* ScInN2 in P-3m1: MACE-MPA-0 (machine-learned potential) E<sub>form</sub> -0.8 eV per atom
* C1 Si4 in Cm, No. 8: PBEsol (remark: doubtful: it relaxed to a cell whose proportions differ from the given one's by over 8%) V/N 16 Å^3/atom
* cubic diamond (carbon), +1.5% (001) biaxial strain: GFN1-xTB (tight binding) E(ε) − E(0) 9.122 meV per atom, average in-plane stress (tensile positive) 17.14 GPa
* Br1 In2 P1, atomically thin sheet, +2.4% equibiaxial in-plane strain: PBE+D3(BJ) calculated E<sub>g</sub> (direct) 0.802 eV
* Ga1 O6 Sc1 Zn3 in R3m, No. 160: SevenNet-l3i5+D3(BJ) (machine-learned potential) isotropic shear modulus μ (Hill approximation) 38.41 GPa, aggregate Young's modulus Y (VRH) 106.2 GPa, single-crystal elastic constant C11 214.3 GPa, single-crystal elastic constant C12 163.9 GPa, single-crystal elastic constant C13 88.45 GPa, single-crystal elastic constant C33 250.3 GPa
* Li1 Nb2 O6 Rb1 in R32, No. 155, using the KLiNb<sub>2</sub>O<sub>6</sub> cell parameters: PBEsol calculated E<sub>g</sub> (direct) 1.846 eV
* K<sub>2</sub>Se (potassium selenide) in Fm-3m, No. 225, using the K<sub>2</sub>Te cell parameters: PBE lowest ω<sub>opt</sub>(Γ) (< 0 if imaginary) 74.49 cm-1, average high-frequency dielectric constant 3.325, mean long-wavelength refractive index 1.823, Δn (n<sub>e</sub> − n<sub>o</sub>) 0.000
* As1 Fe3 O7 in R3m, No. 160, ferromagnetically ordered: PBE+U maximum spin magnetic moment on a single atom 3.881 Bohr magnetons
* Al2AsSb in P3m1: r²SCAN+D3(BJ) orientationally averaged effective hole mass (harmonic average) 0.266 m₀
* LaLuO<sub>3</sub> (lanthanum lutetium oxide) in R-3c, No. 167: vdW-DF2 (remark: doubtful: it includes the strain energy of another functional's geometry) E<sub>form</sub> -3.8 eV per atom
* Bi2 Hf1 Mg1 in R-3m, No. 166: PET-OMAD-S (machine-learned potential) lowest ω<sub>opt</sub>(Γ) (< 0 if imaginary) 81.80 cm-1
* Hf2 K1 La1 O6 in Pmm2, No. 25: PET-OMat-S (machine-learned potential) bulk modulus 145 GPa
* Ga1 In1 S2, atomically thin sheet, in-plane uniaxial ε = +1.5%, ⊥ shortest lattice translation: PBE0@PBE (remark: doubtful) E<sub>vac</sub> − E<sub>CBM</sub> 3.6 eV
* Al2 C3 Zr5 in R-3m, No. 166: PBE E<sub>form</sub> -0.8 eV per atom
* Ge1 Si9 in R3m, No. 160: WC V/N 21 Å^3/atom
* Cr1 N4 Nb3 in R-3m, No. 166: PBE spin polarisation near the Fermi level 1.56 %, maximum spin magnetic moment on a single atom 2.344 Bohr magnetons